Calculated properties

HSE06 run on Co3Zn (R-3m), (10-10) surface, 5.1 Å film finished: average DOS within approximately ±0.2 eV of the Fermi level = 0.238 states/eV per atom, spin polarization P close to the Fermi level = 21.57 %, largest on-site spin moment = 2.154 μ_B
MS-B86bl run on Mo1 Pd5 (Cmmm), (010) surface, 5.8 Å film finished: average DOS within approximately ±0.2 eV of the Fermi level = 1.065 states/eV per atom